First-principles data

Calculations on HCOOH* dissociation to CHOH* + O* on CO/Mo(321) with 9.0 CO species/nm² (surface cell area 1.11 nm²) with RPBE//rev-vdW-DF2 (remark: not checked against measurements; the surface itself rearranges; the layer rearranges into a higher form than its reference, and a lower one may exist; the layer has a lower arrangement that the search missed; the search may have missed a lower arrangement of the layer) yield a ΔE of reaction with adsorbates at infinite separation of 0.00 eV.
Calculations on the reaction O-H* + O-AlMe2* → (O)2AlMe* + CH4 (later ligand exchange; following O-H* + AlMe3 → O-AlMe2* + CH4; the grafted Al is bonded to two O and one OH of the surface) on hydroxylated monoclinic HfO2(001) surface bearing 7.6 bridging OH per nm² (1.06 nm² supercell) with rev-vdW-DF2//r²SCAN+rVV10 (remark: not checked against measurements) yield a ΔE_rxn,sep at the best site found of -0.95 eV.
Calculations on the etch step (*Ge)2GeBr2 + Br2(g) → (*Ge)GeBr3 + *GeBr (Br2 breaking the Ge-Ge back bond; once the site has reacted with 1 HBr) on Ge(100)-(2×1), with one H on each dimer atom (1.28 nm² cell) with HSE06-D3(BJ)//r²SCAN+rVV10 (remark: not checked against measurements) yield a reaction energy from separated reactants to product of -1.14 eV and a product energy relative to the separated reactants at the best site found of -1.44 eV.
With RPBE//rev-vdW-DF2, we obtain for the CH3CH2OH* → CH3CH2O* + H* step on an Ru(0001) slab with 3.1 Me-amd per nm² already adsorbed (1.59 nm² cell, Me-amd: N,N'-dimethylacetamidinate) (remark: not checked against measurements) a ΔE of reaction with adsorbates at infinite separation of 0.14 eV.
Calculations on the reaction Cl(g) + H* → HCl(g) (abstraction by a radical) at a surface C atom on C(001)-(2×1):H (1.01 nm² surface cell) with HSE06-D3(BJ)//r²SCAN+rVV10 with a ωB97M-V cluster correction (remark: not checked against measurements) yield a reaction energy from separated reactants to separated products of 0.19 eV.
Calculations on the reaction Zr(CH3O)(MeCp)(CH3)* → Zr(CH3O)(CH3)* + (MeCp)* on Si-terminated ZrSi2(021) (axes c < a < b) with RPBE//rev-vdW-DF2 (remark: this method puts whole depositions too far uphill) yield a ΔE of reaction with adsorbates at infinite separation of 0.57 eV.
With RPBE//rev-vdW-DF2, we obtain for the reaction HCOOH* → HCOO* + H* on Rh(111) precovered with 1.3 hfac per nm² (1.57 nm² cell, hfac: hexafluoroacetylacetonate) (remark: not checked against measurements) a ΔE of reaction with adsorbates at infinite separation of -0.39 eV.
Calculations on the reaction cyclo[CH(SiCl3)CHCHCHCH]* → cyclo[CH(SiCl2)CHCHCHCH]* + Cl* on Si-terminated Mo5Si3(110) with RPBE//rev-vdW-DF2 (remark: not checked against measurements) yield a ΔE of reaction with adsorbates at infinite separation of -0.75 eV.
Calculations on the reaction Si-Si + H2S → Si-SH + H-Si of one molecule with one Si-Si bond in hydrogenated amorphous silicon carbide (SiC:H) with 42% H (modelled as Si40C44H60) (lowest found in a search over such bonds) with r²SCAN on r²SCAN+rVV10 geometries (remark: the same calculation in r2SCAN+rVV10 missed its lab check on reaction energies; the glass is a bond-switching model) yield a reaction energy relative to the gas-phase molecule and the pristine glass (negative = exothermic) of 0.30 eV.
With PBE0-D3(BJ) on r²SCAN+rVV10 geometries, we obtain for the reaction Se-Se + HBr → Se-Br + H-Se of one molecule with one Se-Se bond in GeSe2 in non-crystalline form (typical-bond average, N = 3) (remark: the same calculation in r2SCAN+rVV10 missed its lab check on reaction energies; a learned potential made the glass; many such bonds gave no path; at some sites the attacked bond doesn't fully break; at some sites it includes a lasting rearrangement of the glass) a reaction energy relative to the gas-phase molecule and the pristine glass (negative = exothermic) of 0.24 eV.
With rev-vdW-DF2, we obtain for the splitting of surface-bound CH3CH(CH3)NCHCH into surface-bound CH3CH(CH2)NCHCH and one hydrogen adatom on the nickel/silicon-terminated (010) face of NiSi (b the shortest axis, c the longest) (remark: not checked against measurements) a ΔE of reaction with adsorbates at infinite separation of -0.49 eV.
Calculations on the decomposition of surface-bound CHOH to surface-bound CH and OH on aluminum-terminated NiAl(100) with rev-vdW-DF2 (remark: not checked against measurements) yield a ΔE of reaction with adsorbates at infinite separation of -2.07 eV.
With optB88-vdW//rev-vdW-DF2, we obtain for the reaction Al(C2H5)3Cl* → Al(C2H5)2Cl* + C2H5* on Al/Cu-terminated θ-CuAl2(101) (remark: this method puts whole depositions too far uphill) a ΔE of reaction with adsorbates at infinite separation of -0.74 eV.
Calculations on the reaction La-O + HCl → La-Cl + H-O of one molecule with one La-O bond in La2Si2O7 in non-crystalline form (one site selected for a low-lying product, d(La–O) = 2.16 Å, ∠La–O–La = 127° and 138° involving this bond, attacked La with 6 O neighbors, leaving O with 3 La) with rev-vdW-DF2 on r²SCAN+rVV10 geometries (remark: the same calculation in r2SCAN+rVV10 missed its lab check on reaction energies; a learned potential made the glass; other bonds change too; the search is unsure in glasses with a metal; the molecule falls apart with no barrier; the attacked bond doesn't fully break) yield a reaction energy relative to the gas-phase molecule and the pristine glass (negative = exothermic) of -1.70 eV.
Calculations on HCHO* dissociation to HCO* + H* on PF3/Ir(111) with 2.9 PF3 species/nm² (surface cell area 1.03 nm²) with RPBE//rev-vdW-DF2 (remark: not checked against measurements) yield a ΔE of reaction with adsorbates at infinite separation of -0.61 eV.
Calculations on the reaction HfH(NH2)F* → Hf(NH2)F* + H* on Hf/N-terminated HfN(100) with optB88-vdW//rev-vdW-DF2 (remark: this method puts whole depositions too far uphill) yield a ΔE of reaction with adsorbates at infinite separation of 0.26 eV.
With optB88-vdW//rev-vdW-DF2, we obtain for the reaction Ni(EtCp)2* → Ni(EtCp)* + (EtCp)* on Al-terminated Ni2Al3(10-11) (remark: this method puts whole depositions too far uphill) a ΔE of reaction with adsorbates at infinite separation of -3.24 eV.
With RPBE//r²SCAN+rVV10, we obtain for the reaction O-GaMe2* + O3 → O-GaMe(OOOMe)* (oxidant's insertion; following O-H* + GaMe3 → O-GaMe2* + CH4; the grafted Ga is bonded to one O and one OH of the surface) on α-cristobalite SiO2(101) with 4.9 Q3 silanols (single Si-OH) per nm² (1.63 nm² surface cell) (remark: not checked against measurements) a reaction energy relative to the separated reactants of -2.27 eV and an energy of the product at the best site found, relative to the separated reactants of -2.17 eV.
Calculations on the etch step *OH + *OH → *O + H2O(g) (H2O forming from OH and a neighbouring OH; once the site has reacted with 2 HBr) on bare C-type (bixbyite) Y2O3(111) (1.94 nm² surface cell) with HSE06-D3(BJ)//r²SCAN+rVV10 (remark: not checked against measurements; the initial surface may have a lower form) yield an energy change on reaction to the separated products of 3.45 eV and an energy change to the adsorbed products prior to desorption of 2.13 eV.
Calculations on the reaction Br* + H* → HBr(g) (recombinative desorption) at two neighbouring top atoms (C-Br and C-H) on otherwise H-covered diamond(111) (0.88 nm² cell) with rev-vdW-DF2//r²SCAN+rVV10 (remark: not checked against measurements; a structure isn't fully relaxed) yield an energy of the separated products relative to the initial state of 3.80 eV.
Calculations on the reaction WF6 → WF5* + F* (dissociative adsorption) on uncovered Co(0001) surface (0.84 nm² surface cell) with r²SCAN+rVV10 (remark: not checked against measurements) yield a reaction energy relative to the separated reactants of -0.95 eV and an energy of the product at the best site found, relative to the separated reactants of -1.27 eV.
Calculations on the reaction N-H* + N-Ta(NH2)4* → (N)2Ta(NH2)3* + NH3 (condensation; following N-H* + TaCl5 → N-TaCl4* + HCl and then N-TaCl4* + NH3 → N-TaCl3(NH2)* + HCl and then N-TaCl3(NH2)* + NH3 → N-TaCl2(NH2)2* + HCl and then N-TaCl2(NH2)2* + NH3 → N-TaCl(NH2)3* + HCl and then N-TaCl(NH2)3* + NH3 → N-Ta(NH2)4* + HCl; the grafted Ta is bonded to one NH of the surface) on (0001) face of β-Si3N4 bearing 6.0 NH2 and 6.0 NH per 100 Å² (1.50 nm² supercell) with rev-vdW-DF2//r²SCAN+rVV10 (remark: not checked against measurements; may be largely strain) yield an energy of the separated products relative to the initial state of 0.70 eV, an energy change to the adsorbed products, before desorption of 0.53 eV and an energy cost of releasing the product molecule from the surface into the gas phase of 0.18 eV.
With optB88-vdW//rev-vdW-DF2, we obtain for Ta(CH3)* → Ta(CH2)* + H* on the N-terminated ε-TaN(10-11) surface (remark: this method puts whole depositions too far uphill) a ΔE of reaction with adsorbates at infinite separation of -0.54 eV.
With optB88-vdW//rev-vdW-DF2, we obtain for SiH4* → SiH3* + H* on Si-terminated Mo3Si(110) with 8.9 Si/nm² preadsorbed (surface cell area 1.35 nm²) (remark: not checked against measurements) a ΔE of reaction with adsorbates at infinite separation of -0.81 eV.
With optB88-vdW//rev-vdW-DF2, we obtain for the elementary step CH3C(CH)O* → CH2C(CH)O* + H* on the Al/Cu-terminated η2-CuAl(001) surface, with cell axes ordered b < c < a (remark: not checked against measurements) a ΔE of reaction with adsorbates at infinite separation of 0.30 eV.
With rev-vdW-DF2 on r²SCAN+rVV10 geometries, we obtain for the reaction In-O + H2 → In-H + H-O of one molecule with one In-O bond in InGaZnO4 in non-crystalline form (typical site, 2.18 Å In–O bond between the attacked In (bonded to 5 O) and the leaving O (bonded to 1 Ga, 1 Zn and 1 In, at 114° and 126° to the bond)) (remark: the same calculation in r2SCAN+rVV10 missed its lab check on reaction energies; a learned potential made the glass; other bonds change too; the search is unsure in glasses with a metal; reducing the cations instead may be far more favourable) a reaction energy relative to the gas-phase molecule and the pristine glass (negative = exothermic) of 1.06 eV.
Calculations on the etch step *OH + *OH → *O + H2O(g) (H2O forming from OH and a neighbouring OH; once the site has reacted with 2 HBr) on bare wurtzite ZnO(10-10) (1.34 nm² cell) with HSE06-D3(BJ)//r²SCAN+rVV10 (remark: not checked against measurements; the initial surface may have a lower form) yield an energy change on reaction to the separated products of 2.13 eV and an energy change to the adsorbed products prior to desorption of 1.21 eV.
Calculations on the reaction Ti-O + HCl → Ti-Cl + H-O of one molecule with one Ti-O bond in SrTiO3 in non-crystalline form (for cleavage of one typical 1.8 Å bond between the Ti under attack (bound to 4 O) and the departing O (bound to 1 Ti and 3 Sr, at 109°, 114° and 124° to that bond)) with PBE0-D3(BJ) on r²SCAN+rVV10 geometries (remark: the same calculation in r2SCAN+rVV10 missed its lab check on reaction energies; a learned potential made the glass; other bonds change too; the search is unsure in glasses with a metal; the molecule falls apart with no barrier; the attacked bond doesn't fully break; includes a lasting rearrangement of the glass) yield a reaction energy relative to the gas-phase molecule and the pristine glass (negative = exothermic) of 0.03 eV.
With rev-vdW-DF2//r²SCAN+rVV10, we obtain for the ligand transfer O* + BBr3 → O-BBr2* + Br*, which hands Br to a top In atom (originally bonded to 5 O) on bare bixbyite In2O3(111) (1.78 nm² cell) (remark: not checked against measurements; includes a rearrangement of the surface; the ligand ends on another atom) a reaction energy from the separated reactants to the product of -1.60 eV.
With RPBE//rev-vdW-DF2, we obtain for the reaction Si2H6* → 2 SiH3* on Si-terminated CoSi2(111) precovered with 1.3 iPr-amd per nm² (1.49 nm² cell, iPr-amd: N,N'-diisopropylacetamidinate) (remark: not checked against measurements) a ΔE of reaction with adsorbates at infinite separation of -0.41 eV.
With r²SCAN+rVV10//rev-vdW-DF2, we obtain for the elementary step *SiBrI → *SiI + *Br on tetragonal-phase MoSi2(110) with mixed Mo/Si termination (remark: not checked against measurements) a ΔE of reaction with adsorbates at infinite separation of -0.25 eV.
Calculations on the reaction SiCl2N(CH3)2* → SiClN(CH3)2* + Cl* on Si/Ti-terminated Ti5Si3(0001) with RPBE//rev-vdW-DF2 (remark: not checked against measurements; the program warned about an electronic state) yield a ΔE of reaction with adsorbates at infinite separation of -1.15 eV.